Simulation summary

the first Si-O hydrolysis transition state (SiO2 cluster model SiF3-OSi(OH)3, aqueous) (1 further explicit water, in pure water, associative path; at this point: Si-O forms) was studied in B3LYP-D4/C-PCM, where its Si–O_LG distance (LG: leaving group) equals 1.603 Å, its modulus of the imaginary frequency ωi equals 164 cm⁻¹, its incipient Si–O bond length equals 2.226 Å and its angle of the bond being formed to the leaving-group bond equals 84 °.